Calculated properties

We ran DFT (PBEsol) on a 2D sheet of SeTeW (uniaxially strained in-plane by +2%, normal to a shortest lattice vector) and found that its unit cell dimension a is 3.366 Å, its b is 5.940 Å, its average nearest-neighbor distance ⟨dNN⟩ is 2.589 Å, its thickness between the outermost atoms is 3.740 Å, its minimum first-shell distance around W is 2.529 Å and its d_max from W to its first coordination shell is 2.717 Å.
We ran DFT (PBE) on AlCu₂Pt (#65) and found that its E_form is -0.3 eV/atom.
We ran r2SCAN meta-GGA on Al₂HfO₆Pb (#123) and found that its average electron effective mass is 0.55 m₀.
When BiLaO₆Sc₂ (#164) is calculated with MACE-MPA-0 (machine-learned potential), the mean atomic volume is 15 A^3/atom.